Ag at the Σ9 symmetric tilt grain boundary with [11̄0] tilt axis and (221) habit plane in fcc Rh, solute swapped for a Rh atom 0.6 Å from the plane of the boundary, one per 0.87 nm² of boundary area
functional: r2SCAN meta-GGA
remark: this method missed its lab check
E_seg vs. substitutional solute in bulk Rh (E_seg < 0: segregation favored): -0.08 eV

Mg at the Rh(111)/TiN(111) coincidence interface with N-terminated TiN, solute replacing the most open Rh atom, one per 1.00 nm², 16:13 surface-cell coincidence, 13.9° rotation, strain on TiN -0.4% and -0.4%
functional: r2SCAN meta-GGA
remark: not checked against measurements; an idealized interface, with no sites tried inside the TiN
E_seg vs. substitutional solute in bulk Rh (E_seg < 0: segregation favored): -0.13 eV